Computed values

| Crystal | Symmetry | System | Functional | Remark | Result | measured |
|---|---|---|---|---|---|---|
| Pb3SSeTe | P3m1 | neutral Te vacancy (site 2 of 2), 36 atoms/cell | HSE06 | - | calculated largest energy gap near the Fermi level 0.745 eV; calculated energy gap between occupied and unoccupied states 0.745 eV | - |
| Pd<sub>2</sub>AsTe(010) slab | P2<sub>1</sub>/c, No. 14 | 9.7 Å film | HSE12s | - | work function φ 5.10 eV | - |
| BaMg<sub>2</sub>AgGa(100) slab | I4mm, No. 107 | 7.0 Å film | PBEsol | - | work function φ 3.15 eV | - |
| LaPtAs | P6<sub>3</sub>/mmc, No. 194 | neutral antisite Pt on the As sublattice, 36-atom cell | r²SCAN+rVV10 | - | electronic density of states near the Fermi level (within about 0.4 eV) 0.275 states/eV per atom | - |
| Sr2Sc2Bi2S | I4/mmm | - | r²SCAN | - | lattice constant a 4.914 Å; c-axis length 17.09 Å; crystallographic density D<sub>x</sub> 5.755 g cm⁻³; average nearest-neighbor distance ⟨d<sub>NN</sub>⟩ 2.822 Å; shortest interatomic contact 2.457 Å | - |
| Cs<sub>2</sub>KI<sub>3</sub>(11-20) slab | P-3m1, No. 164 | 7.9 Å film | HSE12s | doubtful: it includes the strain energy of another functional's geometry | surface formation energy 0.15 J/m² | - |
| Ta<sub>2</sub>Ru | P4/mmm, No. 123 | - | LDA | - | calculated band gap E<sub>g</sub> 0.00 eV | - |
| chalcopyrite AgAlSe<sub>2</sub> | - | Ti replacing Al, 1 in 10 | BEEF-vdW | - | total spin magnetic moment of the cell 0.999 μ_B; largest local spin magnetic moment μ<sub>spin</sub> 0.857 μ_B | - |
| alpha-Pt<sub>2</sub>Si | - | Pb replacing Pt, 1 in 16 | vdW-DF-C09 | doubtful: it includes the strain energy of another functional's geometry | substitution energy E<sub>sub</sub> 3.93 eV | - |
| ZrPdIn<sub>2</sub> | - | (001) slab, about 10 Å thick (on the ordered crystal's own axes) | MVS | - | electronic density of states near the Fermi level (within about 0.2 eV) 0.584 states/eV per atom | - |
| SrMg11Ni | P-1 | neutral Mg vacancy (next to 10 Mg), 26-atom cell | HSEsol | - | electronic density of states near the Fermi level (within about 0.4 eV) 0.441 states/eV per atom | - |
| BaMgAg | Pnma | (001) surface, 4.5 Å film | rev-vdW-DF2 | - | work function φ 2.38 eV | - |
| RbKAg2Te2 | P-3m1 | Pb substituting for Ag, 1 in 8 | MACE-MPA-0 (machine-learned potential) | - | substitution energy E<sub>sub</sub> 0.73 eV | - |
| Ti<sub>4</sub>Ta<sub>4</sub>C<sub>7</sub>N | C2/m, No. 12 | close pair | PBEsol | - | electronic density of states near the Fermi level (within about 0.4 eV) 0.297 states/eV per atom | - |
| Ta<sub>5</sub>Mo<sub>4</sub>(101) slab | I4/mmm, No. 139 | 12.1 Å film | HSE06 | - | work function φ 3.77 eV | - |
| BaNi<sub>3</sub>Zn<sub>2</sub> | P6/mmm, No. 191 | neutral vacancy on the Zn sublattice, 36-atom cell, from the pure elements | PBEsol | - | ΔE<sub>f</sub> 1.58 eV | - |
| Hf<sub>2</sub>ZrTiN<sub>4</sub> | P3m1, No. 156 | - | rev-vdW-DF2 | doubtful: it includes the strain energy of another functional's geometry | formation energy -1.98 eV/atom | - |
| stannite Cu<sub>2</sub>ZnGeTe<sub>4</sub> | - | Nb replacing Cu, 1 in 8 | SevenNet-0+D3(BJ) (machine-learned potential) | - | substitution energy E<sub>sub</sub> 1.03 eV | - |
| ordered Ba<sub>0.5</sub>Sr<sub>0.5</sub>Al | Cmcm, No. 63 | - | PBEsol | without LO-TO splitting | top zone-centre optical mode 366 cm⁻¹ | - |
| Nb2CSe2 | P-3m1 | neutral Nb vacancy, 35-atom cell | rVV10 | - | electronic density of states near the Fermi level (within about 0.4 eV) 0.389 states/eV per atom | - |
| Ti<sub>3</sub>Ir<sub>2</sub>Zn<sub>3</sub>(10-10) slab | P-62m, No. 189 | 12.0 Å film | r²SCAN | - | average nearest-neighbor distance ⟨d<sub>NN</sub>⟩ 2.567 Å; separation of the film's two opposite outermost atomic planes 10.36 Å; shortest interatomic contact 2.454 Å | - |
| PdSe | P4<sub>2</sub>/m, No. 84 | - | PBEsol | - | formation energy -0.33 eV/atom | - |
| CuGe<sub>2</sub>P<sub>3</sub>(010) slab | Cc, No. 9 | 11.3 Å film | r²SCAN | - | calculated band gap E<sub>g</sub> 0.00 eV | bulk CuGe2P3 (phase not stated): band gap = 0.9 eV (298 K) |
| Ga<sub>2</sub>Al<sub>2</sub>As<sub>3</sub>Sb | Cmm2, No. 35 | S replacing As (site 1 of 2), 1 in 12 | WC | doubtful: it includes the strain energy of another functional's geometry | substitution energy E<sub>sub</sub> -0.07 eV | - |
| LaYO<sub>3</sub> | R-3, No. 148 | - | OFR2 | - | formation energy -3.58 eV/atom | - |
| PbSe2 | I4/mcm | - | rev-vdW-DF2 | - | calculated energy gap between occupied and unoccupied states 0.000 eV | - |
| Sc<sub>2</sub>ZrN<sub>3</sub> | - | (001) slab, about 10 Å thick ({110} on the underlying cubic axes), with In for the outermost Sc | r²SCAN | - | work function φ 4.65 eV | - |
| Y<sub>5</sub>PdIn<sub>4</sub> | P4/mmm, No. 123 | - | r²SCAN | - | electronic density of states near the Fermi level (within about 0.2 eV) 0.515 states/eV per atom | - |
| Cu<sub>2</sub>HfSe<sub>3</sub> | P2<sub>1</sub>/m, No. 11 | - | r²SCAN+D3(BJ) | - | mean atomic volume 21.3 Å^3/atom | - |
| fluorite-type PtSn<sub>2</sub> | - | Co replacing Sn, 1 in 16 | PBEsol | doubtful | substitution energy E<sub>sub</sub> 1.62 eV | - |
| Mg<sub>7</sub>Au | Fm-3m, No. 225 | Cd replacing Mg (next to 12 Mg), 1 in 56 | r²SCAN | doubtful | electronic density of states near the Fermi level (within about 0.4 eV) 0.450 states/eV per atom | - |
| Sr<sub>4</sub>Cu<sub>2</sub>O<sub>4</sub>BrClI<sub>2</sub> | Amm2, No. 38 | - | PBEsol | - | electronic density of states near the Fermi level (within about 0.4 eV) 0.178 states/eV per atom; excess enthalpy over a mechanical mixture of I4mm Sr<sub>2</sub>CuO<sub>2</sub>ClI and I4mm Sr<sub>2</sub>CuO<sub>2</sub>BrI 1.194 meV atom⁻¹ | - |